First-principles data

- BiSb3SeTe5 in No. 6, on the lattice of InSb3SeTe5: r2SCAN+D3(BJ) (remark: without LO-TO splitting) highest phonon wavenumber at q = 0 (without LO–TO splitting) 176 1/cm
- ScTiAl6 in No. 187: DFT-r2SCAN formation energy per atom -0.4 eV atom⁻¹
- Sr2CuInO3Te in P4/nmm: DFT-r2SCAN effective mass of electrons 0.22 m0
- Hf2NS in No. 194: SOGGA formation energy per atom -1.7 eV atom⁻¹
- Ba2NiAuAs2 in No. 187: DFT-PBEsol (remark: without LO-TO splitting) highest phonon wavenumber at q = 0 (without LO–TO splitting) 204 1/cm
- BeGeAs2 in No. 122: DFT-r2SCAN formation energy per atom -0.3 eV atom⁻¹
- Ta2Cr3Mn in No. 166, on the lattice of Ta2V3Mn: MACE-MPA-0 (machine-learned potential) (remark: without LO-TO splitting) highest phonon wavenumber at q = 0 (without LO–TO splitting) 284 1/cm
- Ga4AlN4P in No. 160: PET-OMAD-S (machine-learned potential) volume per atom 13 Å3/atom